DFT results

CuAlTe2 in I-42d
functional: DFT-r2SCAN
mean electron effective mass: 0.14 m_e

O1 V1 in #186
functional: DFT-r2SCAN
remark: doubtful
energy relative to the R-3m structure: 33.01 meV/atom

Nb1 O12 Sb6 in #148
functional: SevenNet-l3i5 (machine-learned potential)
elastic constant C44: 17.68 GPa
Poisson's ratio (Hill average): 0.270
longitudinal speed of sound in a polycrystal: 2.734 km/s
transverse speed of sound in a polycrystal: 1.534 km/s
elastic Debye temperature: 199.4 K

Hf1 O6 Pb1 Sn2 in #146
functional: MACE-MPA-0 (machine-learned potential)
remark: doubtful: it includes the strain energy of another functional's geometry
formation energy: -1.93 eV/atom

Tb2O3 in P-3m1
functional: DFT-PBEsol
lattice constant a: 3.668 Å
lattice constant c: 5.765 Å
density: 9.041 g/cm³
mean distance to the nearest neighbour: 2.275 Å
lab value: Tb2O3 (Ia-3): density = 7.87 g/cm³

Zr2TiPtS8 in P2/m, +1.2% uniaxial strain along [010]
functional: rev-vdW-DF2
volume: 20.8 Å³/atom

Ti2GaC in R3m, +2% uniaxial strain along [1-100]
functional: DFT-r2SCAN
density of states within about 0.2 eV of the Fermi level: 0.295 states/eV per atom
mean Fermi velocity: 4.762 10⁵ m/s
energy relative to the unstrained cell: 4.968 meV/atom
uniaxial stress, positive in tension: 5.695 GPa

1T-TiS2 in P-3m1
functional: r²SCAN+D3(BJ)
formation energy: -1.58 eV/atom
lab value: formation enthalpy = -407.1 kJ/mol, or -1.4064 eV/atom (298 K)

Al6 As2 Bi1 N3 in #8
functional: DFT-r2SCAN
volume: 17.0 Å³/atom

Mo2 Se6 W1 in #187
functional: RPA@r²SCAN
formation energy: -0.69 eV/atom

Mo1 Ni7 in #225
functional: DFT-r2SCAN
density of states within about 0.2 eV of the Fermi level: 1.052 states/eV per atom
spin polarisation near the Fermi level: -32.98 %
largest spin moment on one atom: 0.911 μB

I6 Li2 Re1 in #162
functional: rVV10
remark: not the ground state
net magnetic moment: 0.33 μB/atom

As1 Na2 O4 Tl1 in #121, lattice parameters set to Na2TlPO4 values
functional: MS1
mean electron effective mass: 0.71 m_e

VCr in Imma
functional: PET-OMat-S (machine-learned potential)
shear modulus (Hill average): 55.78 GPa
Young's modulus (Hill average): 153.7 GPa
Poisson's ratio (Hill average): 0.377
longitudinal speed of sound in a polycrystal: 6.402 km/s
transverse speed of sound in a polycrystal: 2.843 km/s
elastic Debye temperature: 412.9 K

Cd2 Mg2 Se3 Te1 in #156
functional: PET-MAD-S 1.6 (machine-learned potential)
remark: without LO-TO splitting
highest zone-center phonon frequency: 297 cm-1

delafossite CuInO2 in R-3m, +1.12% shear strain between [0001] and [11-20]
functional: vdW-DF-cx
remark: doubtful
hole mass (harmonic mean over directions): 3.213 m_e

Ag3 Au1 S2 in #155
functional: DFT (LDA)
formation energy: -0.04 eV/atom

As1 Cu2 Ga4 P1 Se4 in #21
functional: PET-OMAD-S (machine-learned potential)
shear modulus (Hill average): 31.05 GPa
Young's modulus (Hill average): 80.99 GPa
Poisson's ratio (Hill average): 0.304
longitudinal speed of sound in a polycrystal: 4.542 km/s
transverse speed of sound in a polycrystal: 2.410 km/s
elastic Debye temperature: 288.7 K

N1 P1 Ru1 in #14
functional: DFT-PBEsol
volume: 11.4 Å³/atom

Ag3 H2 S1 in #71
functional: DFT-r2SCAN
density: 6.945 g/cm³
mean distance to the nearest neighbour: 2.081 Å
lattice constant a: 2.874 Å
lattice constant b: 6.014 Å
lattice constant c: 9.897 Å
mean distance from the H site to its 4 nearest neighbours: 1.994 Å

Ni1 O2 in #225
functional: r²SCAN+rVV10
volume: 8.4 Å³/atom

MgSn2ZnO4 in Imm2
functional: rev-vdW-DF2
calculated band gap: 1.63 eV

IrRu7 in Fm-3m
functional: DFT-PBEsol
density of states within about 0.2 eV of the Fermi level: 0.978 states/eV per atom

Co4 Ga1 in #87, (001) plane strained biaxially by -1.2%
functional: DFT-HSE06
net magnetic moment: 1.32 μB/atom